Computed values

With RS-DDH, we obtain for HgCdZn$_{2}$S$_{3}$Se (Pm, No. 6) a computed smallest direct gap of 1.632 eV. Calculations on the Nb-Mo compound NbMo (Imma, No. 74) with PET-MAD-S 1.6 (machine-learned potential) yield a volume of 16.8 Å³ per atom. With PBEsol, we obtain for Ba2Sb2O7 (C2/m) a mean distance from the Ba site to its 6 nearest neighbours of 2.629 Å. With r²SCAN, we obtain for Sn$_{2}$PbSi$_{5}$ (tin lead silicide) (P$\bar{4}$2m, No. 111) a density of 4.711 g/cm³, a mean distance to the nearest neighbour of 2.487 Å, a lattice constant a of 5.917 Å, a lattice constant c of 5.891 Å and a mean distance from the Pb site to its 4 nearest neighbours of 2.641 Å. With r²SCAN+D3(BJ), we obtain for BaZrTe3 (Cmmm) a volume of 35.5 Å³ per atom. Calculations on Sc$_{2}$AsTe (P6$_{3}$/mmc, No. 194) (biaxially strained by -3% in the (0001) plane) with TM yield a density of states within about 0.2 eV of the Fermi level of 0.500 states/eV per atom, an energy relative to the unstrained cell of 17.56 meV/atom and a mean in-plane stress, positive in tension of -4.363 GPa. Calculations on the Ti-Rh-Cu compound TiRhCu (C2/c, No. 15) (biaxially strained by +4.5% in the (010) plane) with MACE-MPA-0 (machine-learned potential) (remark: without LO-TO splitting) yield a top optical phonon of 241 cm⁻¹. With PBEsol, we obtain for the Nb-V-Au compound Nb$_{2}$V$_{2}$Au$_{3}$ (P3m1, No. 156) (remark: not the ground state; doubtful: the cell and its end members may not have kept one structure) an energy of mixing from Nb4Au3 and V4Au3 in the P6/mmm structure of 16.34 meV/atom. With HSE06, we obtain for BaRh$_{3}$B$_{2}$ (barium rhodium boride) (P6/mmm, No. 191) (biaxially strained by +1% in the (0001) plane) (remark: without LO-TO splitting) a top optical phonon of 559 cm⁻¹. Calculations on Al$_{2}$GeO (I$\bar{4}$2d, No. 122) with r²SCAN+rVV10 yield a computed band gap of 0.00 eV. Calculations on ZnHg3Se4 (Amm2) with HSE06 yield a computed smallest direct gap of 0.411 eV. Calculations on Ca$_{2}$BiBr (calcium bismuth bromide) (R$\bar{3}$m, No. 166) (uniaxially strained by -1% along [0001]) with LDA (remark: without LO-TO splitting) yield a top optical phonon of 211 cm⁻¹. With r²SCAN, we obtain for In4GaP2Sb3 (R3m) (+1% biaxial strain in the (0001) plane) (remark: without LO-TO splitting) a top optical phonon of 334 cm⁻¹. With LAK, we obtain for GaVO4 (F-43m) a computed smallest direct gap of 4.068 eV. With r²SCAN, we obtain for the Zr-Ir-Li compound ZrIr$_{2}$Li (P4/mmm, No. 123) (fixed ZrIr$_{2}$Zn cell) a density of states within about 0.2 eV of the Fermi level of 0.565 states/eV per atom, a Drude plasma energy (mean over directions) of 5.276 eV, a Drude plasma energy (in the basal plane) of 5.943 eV, a Drude plasma energy (along c) of 3.588 eV, a resistivity times mean free path, ρλ (mean over directions) of 10.76 10⁻¹⁶ Ω m² and a resistivity times mean free path, ρλ (in the basal plane) of 8.628 10⁻¹⁶ Ω m². Calculations on Ag2ZnGeS3Se (Cm) with HSE06 yield a mean distance from the Zn site to its 4 nearest neighbours of 2.410 Å. Calculations on Mg$_{2}$Hg$_{2}$ZnTe$_{5}$ (magnesium mercury zinc telluride) (R3m, No. 160) with PBEsol yield a bulk modulus of 40 GPa. Calculations on MgCd2Cl6 (C2/m) with rVV10 yield an energy of formation of -1.55 eV per atom. With r²SCAN, we obtain for SrPbNb$_{2}$O$_{8}$ (strontium lead niobium oxide) (C2/m, No. 12) an energy of formation of -2.44 eV per atom. Calculations on CdSnSeO6 (P312) with MACE-MPA-0 (machine-learned potential) (remark: without LO-TO splitting) yield a top optical phonon of 625 cm⁻¹. With r²SCAN, we obtain for Sc$_{3}$La$_{2}$P$_{4}$As (Imm2, No. 44) (biaxially strained by +1.6% in the (010) plane) a longest distance from As to its first shell of neighbours of 3.027 Å and a strain normal to the (010) plane of -0.656 %. Calculations on Zn2Hg2SSeTe2 (Cmm2) with r²SCAN yield a density of 6.680 g/cm³, a mean distance to the nearest neighbour of 2.525 Å, a lattice constant a of 8.497 Å, a lattice constant b of 8.623 Å, a lattice constant c of 6.094 Å and a mean distance from the Zn site to its 4 nearest neighbours of 2.544 Å. With HSE06, we obtain for germanium(IV) selenide (P4$_{1}$2$_{1}$2, No. 92) (remark: without LO-TO splitting) a top optical phonon of 318 cm⁻¹. With AK13, we obtain for CsIrO2 (P-3m1) a computed band gap of 1.62 eV. Calculations on Be5STe4 (Imm2) with PBEsol yield an energy of formation of -0.46 eV per atom. With PBEsol, we obtain for brookite titania (Pbca, No. 61) (applied [100]–[001] shear of +4.5%) an energy relative to the unstrained cell of 7.001 meV/atom and a shear stress of 4.679 GPa. Calculations on H6O2ICl (R3m) (-2% biaxial strain in the (0001) plane) with HSE06+D3 yield a lowest optical phonon at the zone centre (negative if imaginary) of 56.70 cm⁻¹. Calculations on CaAuZn2Pb (I4mm) with r²SCAN (remark: without LO-TO splitting) yield a top optical phonon of 156 cm⁻¹. Calculations on Rb2KInBr4 (P2/m) with rMS-RPBEl yield a volume of 44.0 Å³ per atom. With PBEsol, we obtain for CsNaLiTaS4 (I-4) (at 2 GPa) a volume of 25.0 Å³ per atom. With DD-r²SCANH, we obtain for RbLiI$_{2}$ (rubidium lithium iodide) (Cmcm, No. 63) a computed band gap of 6.34 eV. With PBE0, we obtain for Zn$_{3}$Hg$_{2}$S$_{2}$Se$_{3}$ (R3m, No. 160) a volume of 24.2 Å³ per atom.